(010) ordered Sn0.5Ge0.5S surface (Cm, monoclinic), slab thickness = 7.7 Å
functional: WC
IP: 4.50 eV